ordered Cd0.75Hg0.25Te (No. 221) by PBEsol (remark: doubtful: it includes the strain energy of another functional's geometry) -> ΔH_mix relative to CdTe (Fm-3m) and HgTe (Fm-3m) -0.038 meV per atom
CdHg3Te4 (Pm-3m) by PBE (remark: doubtful: it includes the strain energy of another functional's geometry) -> ΔH_mix relative to CdTe (Fm-3m) and HgTe (Fm-3m) 0.708 meV per atom